DFT results

Li3VS4 (P-43m) | r2SCAN+rVV10 | d_NN(V–S): 2.15 Å | d_NN(Li–S): 2.44 Å
BaRhSn₄ (Cmcm), 119Sn Mössbauer effect | r2SCAN | average Mössbauer isomer shift (IS) referenced to CaSnO₃ or SnO₂: 2.32 mm/s
Zr₆C₄As (Cmcm) | r2SCAN | Zr 4d orbital occupancy per atom: 2.9 | C 2p orbital occupancy per atom: 3.3 | E_F-referenced center of mass of the occupied C 2p partial DOS: -3.05 eV | As 4s orbital occupancy per atom: 1.5 | E_F-referenced center of mass of the occupied As 4s partial DOS: -11.85 eV | As 4p orbital occupancy per atom: 3.8
alpha-SrTa₂O₆ | r2SCAN shifted to the HSE06 gap | long-wavelength index of refraction: 2.05 | clamped-ion dielectric permittivity ε(∞): 4.22 | refractive index at 589 nm: 2.10 | long-wavelength birefringence: 0.091 | Δn at 589 nm: 0.108 | Abbe number: 31
Sr₂PtAl (Amm2) | r2SCAN | absorption cross section per unit volume of a small sphere in water from 400 to 700 nm: 31 μm²/μm³ | absorption cross section per unit volume of a small sphere in water from 700 to 1350 nm: 8.6 μm²/μm³
LaY₂Bi₃ (P-3m1) | r2SCAN+rVV10 (remark: metallic, and in good metals electrons carry most of the heat) | B/G: 1.69 | longitudinal wave velocity: 3.60 km s⁻¹ | transverse sound velocity: 2.07 km s⁻¹ | average acoustic velocity: 2.30 km s⁻¹ | Debye temperature θ_D: 214 K | theoretical minimum κ_L: 0.42 W m⁻¹ K⁻¹
Pd₇Au₃In (P1) | r2SCAN | In 5p orbital occupancy per atom: 2.0 | E_F-referenced center of mass of the occupied In 5p partial DOS: -3.74 eV
LiNpF₆ (C2/m), 237Np Mössbauer effect | r2SCAN | isomer shift (IS) at the Np site relative to NpAl₂: -39 mm/s
KNaRuF₆ (P-31c) | r2SCAN | mean atoms-in-molecules (AIM) basin volume for K: 20.7 Å³ | mean atoms-in-molecules (AIM) basin volume for Na: 8.3 Å³ | mean atoms-in-molecules (AIM) basin volume for Ru: 10.6 Å³ | mean atoms-in-molecules (AIM) basin volume for F: 17.2 Å³
La₂BeSb₄ (P-4m2) | r2SCAN+rVV10 | Sb 5p orbital occupancy per atom: 3.4 | E_F-referenced center of mass of the occupied Sb 5p partial DOS: -2.47 eV
BaNi₄O₈ (R-3m) | r2SCAN+U shifted to the HSE06 gap | computed absorption onset relative to the band gap: 0.32 eV | direct-transition absorption onset at α = 10 × 10⁴ cm⁻¹: 2.65 eV | direct optical absorption coefficient α at λ = 589 nm: 1.2 per μm | η_max of an ideal 0.5 μm thick solar cell (direct transitions only): 18.3 %
MnFe₆Ga₆ (Immm) | r2SCAN | volume: 13.7 A^3/atom
LiBaGe₂ (Pnma) | r2SCAN | V_zz at the Li nucleus: 0.09 ×10²¹ V/m² | Li quadrupolar asymmetry parameter η_Q: 0.04 | magnitude of the Li quadrupole coupling constant: 0.082 MHz | highest zero-field quadrupole resonance frequency of the Li nuclei: 0.041 MHz | V_zz at the Ba nucleus: -4.00 ×10²¹ V/m² | Ba quadrupolar asymmetry parameter η_Q: 0.31
Rb₅AgPoO₂ (P4/mmm) | r2SCAN+rVV10 | mean atoms-in-molecules (AIM) basin volume for Rb: 29.6 Å³ | mean atoms-in-molecules (AIM) basin volume for Ag: 36.5 Å³ | mean atoms-in-molecules (AIM) basin volume for Po: 65.4 Å³ | mean atoms-in-molecules (AIM) basin volume for O: 17.9 Å³
AgCu2GeF8 (P-1) | r2SCAN | single-crystal elastic constant C11: 55.3 GPa | single-crystal elastic constant C12: 23.9 GPa | single-crystal elastic constant C13: 28.6 GPa | single-crystal elastic constant C22: 68.5 GPa | single-crystal elastic constant C23: 35.7 GPa | single-crystal elastic constant C33: 94.7 GPa
MnCr₂Te₆ (C2/m) | r2SCAN+rVV10 | rigidity modulus: 15.6 GPa | modulus of elasticity: 41.0 GPa | transverse contraction ratio: 0.31 | density: 6.51 g/cc | bulk modulus: 34.6 GPa | universal anisotropy index A^U: 1.7
HfPdSb (Pnma) | r2SCAN | absorption cross section per unit volume of a small sphere in water from 400 to 700 nm: 13 μm²/μm³ | absorption cross section per unit volume of a small sphere in water from 700 to 1350 nm: 5.2 μm²/μm³
Ba₂ZnGa₄Al₃ (P-4m2) | r2SCAN | intraband plasma frequency: 3.89 eV | Fermi-surface rms average of v_F: 6.85 ×10⁵ m/s | figure of merit ρ_0λ: 24.1 ×10⁻¹⁶ Ω m² | smallest intraband plasma frequency: 2.83 eV | Drude plasma energy (maximum over directions): 4.32 eV | resistivity scaling figure of merit ρλ for the best axis: 20.5 ×10⁻¹⁶ Ω m²
Tl₂HfI₆ (R-3) | r2SCAN+rVV10 | average net Bader charge per Tl atom: 0.64 e | average net Bader charge per Hf atom: 2.08 e | average net Bader charge per I atom: -0.56 e
Li₂Sr₃In (P-3m1) | r2SCAN | width of the hyperbolic frequency range: 0.00 eV | ⟨ε_2^inter⟩ (800–2500 nm): 24
RaSeCl (Immm) | HSE06 | computed E_g: 2.18 eV
HfPdPt₆ (P4/mmm) | r2SCAN | Hf 5d contribution to N(E_F) in states per eV per Hf atom: 0.16 | Pd 4d contribution to N(E_F) in states per eV per Pd atom: 0.59 | Pt 5d contribution to N(E_F) in states per eV per Pt atom: 0.94
C₃₂H₃₀N₄O₁₀ (P-1) | r2SCAN+rVV10 | average net Bader charge per C atom: 0.34 e | average net Bader charge per H atom: 0.23 e | average net Bader charge per O atom: -1.25 e | average net Bader charge per N atom: -1.31 e
Cs2AlPu3O12 (C2/m) | r2SCAN+U | formation energy: -2.56 eV atom⁻¹